We ran DFT (PBE) on Cr-site Ni in rhombohedral lanthanum chromium oxide (1 out of 6) (remark: doubtful) and found that its total magnetic moment per cell is 0.361 μB and its maximum local spin moment is 2.178 μB.

We ran optB88-vdW on a substitutional Se impurity at the Br site in Li$_{3}$Cl$_{2}$Br (No. 12) (1 in 5) and found that its total magnetic moment per cell is 1 μB and its maximum local spin moment is 0.655 μB.

When a substitutional As impurity at the Se site in ordered Cd$_{0.5}$Hg$_{0.5}$Se$_{0.25}$Te$_{0.75}$ (No. 156) (1 in 4) is calculated with DFT (LDA) (remark: doubtful: the moment doesn't fit the electron count, so bands are partly filled on this k-mesh), the total magnetic moment per cell is 0.544 μB and the maximum local spin moment is 0.030 μB.

We ran DFT (LDA) on a neutral vacant As site (site 1 of 7) in Ga$_{3}$Al$_{4}$As$_{7}$ (No. 8) (42-atom cell) (remark: doubtful: the moment doesn't fit the electron count, so bands are partly filled on this k-mesh) and found that its total magnetic moment per cell is 0.530 μB and its maximum local spin moment is 0.036 μB.

We ran DFT (LDA) on a substitutional N impurity at the O site (4-fold site) in La$_{2}$O$_{3}$ (No. 12) (under -2.4% of biaxial strain in the (10-10) plane, 1 in 24) and found that its total magnetic moment per cell is 1 μB and its maximum local spin moment is 0.561 μB.

When a neutral vacant Ga site (site 2 of 3) in Ga$_{5}$Al$_{2}$Sb$_{7}$ (No. 44) (28-atom cell) is calculated with DFT (PBEsol) (remark: doubtful), the total magnetic moment per cell is 0.220 μB and the maximum local spin moment is 0.034 μB.

We ran LDA+U on a substitutional Be impurity at the Li site in Li$_{2}$CdMn$_{3}$O$_{8}$ (No. 166) (1 in 4) and found that its total magnetic moment per cell is 19 μB and its maximum local spin moment is 3.229 μB.

When a substitutional Mg impurity at the Sn site in ordered Si$_{0.5}$Ge$_{0.25}$Sn$_{0.25}$ (No. 115) (under +2% of biaxial strain in the (001) plane, 12.5% Mg) is calculated with revTPSS (remark: doubtful: the moment doesn't fit the electron count, so bands are partly filled on this k-mesh), the total magnetic moment per cell is 0.883 μB and the maximum local spin moment is 0.045 μB.

We ran revPBE+D3 on a neutral vacant As site in In$_{3}$P$_{2}$As (No. 156) (24-atom cell) (remark: doubtful: the moment doesn't fit the electron count, so bands are partly filled on this k-mesh) and found that its total magnetic moment per cell is 0.556 μB and its maximum local spin moment is 0.036 μB.

When a substitutional Ga impurity at the Si site in HfSiO$_{4}$ (No. 216) (1 in 4) is calculated with DFT (PBE), the total magnetic moment per cell is 1 μB and the maximum local spin moment is 0.101 μB.

When a substitutional Cd impurity at the Al site in cubic AlN (No. 216) (1 in 16) is calculated with PBE+D3(BJ), the total magnetic moment per cell is 0.999 μB and the maximum local spin moment is 0.079 μB.

We ran TPSS on a neutral vacant C site (next to 2 Si and 2 Sn) in ordered Sn$_{0.2}$Si$_{0.8}$C (No. 44) (30-atom cell) and found that its total magnetic moment per cell is 1.946 μB and its maximum local spin moment is 0.189 μB.

We ran DFT (PBE) on neutral F at an interstitial site in K$_{3}$Ta$_{2}$NbO$_{9}$ (No. 123) (30-atom cell) and found that its total magnetic moment per cell is 1 μB and its maximum local spin moment is 0.522 μB.

We ran hybrid DFT (HSE06) on a substitutional Cl impurity at the O site (next to 3 Mg and 3 Zn) in Mg$_{2}$ZnO$_{3}$ (No. 164) (1 in 12) (remark: doubtful) and found that its total magnetic moment per cell is 0.500 μB and its maximum local spin moment is 0.062 μB.

We ran DFT (PBEsol) on a substitutional N impurity at the O site (site 2 of 3) in TiGe$_{3}$O$_{8}$ (No. 65) (1 in 16) (remark: doubtful) and found that its total magnetic moment per cell is 1 μB and its maximum local spin moment is 0.308 μB.

When a substitutional N impurity at the O site (next to 1 Al and 1 Ta) in Pb$_{2}$AlTaO$_{6}$ (No. 123) (1 in 18) is calculated with DFT (PBEsol) (remark: doubtful: the moment doesn't fit the electron count, so bands are partly filled on this k-mesh), the total magnetic moment per cell is 0.833 μB and the maximum local spin moment is 0.504 μB.

We ran DFT (PBEsol) on a substitutional Mn impurity at the Li site in ordered Na$_{0.5}$Li$_{0.5}$Ta$_{0.5}$Nb$_{0.5}$O$_{3}$ (No. 146) (1 in 4) (remark: doubtful: the moment doesn't fit the electron count, so bands are partly filled on this k-mesh) and found that its total magnetic moment per cell is 5.261 μB and its maximum local spin moment is 4.390 μB.

We ran optB88-vdW on a substitutional Sb impurity at the Se site in β-InSe (No. 194) (1 in 16) (remark: doubtful: the moment doesn't fit the electron count, so bands are partly filled on this k-mesh) and found that its total magnetic moment per cell is 0.578 μB and its maximum local spin moment is 0.121 μB.

We ran PBE+D3 on C substituting for N in willemite-II Si3N4 (I-43d) (12.5% C) (remark: doubtful) and found that its total magnetic moment per cell is 0.200 μB and its maximum local spin moment is 0.072 μB.

We ran AM05 on a substitutional Ni impurity at the Cu site in sulvanite-type Cu$_{3}$TaS$_{4}$ (No. 215) (1 in 12) and found that its total magnetic moment per cell is 1 μB and its maximum local spin moment is 0.595 μB.

We ran DFT (r2SCAN) on a neutral vacant B site in w-BN (No. 186) (48-atom cell) and found that its total magnetic moment per cell is 3 μB and its maximum local spin moment is 0.386 μB.

When a neutral Co-on-Li antisite defect in LiScCoH$_{5}$ (No. 129) (32-atom cell) is calculated with RPBE, the total magnetic moment per cell is 2.001 μB and the maximum local spin moment is 1.481 μB.

We ran DFT (PBEsol) on V substituting for Sn (next to 6 Se) in a sheet of Sn2Se3S (1 in 12) (remark: doubtful) and found that its total magnetic moment per cell is 1 μB.

We ran DFT (PBE) on a substitutional Pb impurity at the Ga site in ordered Ga$_{0.5}$Al$_{1.5}$O$_{3}$ (No. 146) (1 in 4) and found that its total magnetic moment per cell is 0.961 μB and its maximum local spin moment is 0.238 μB.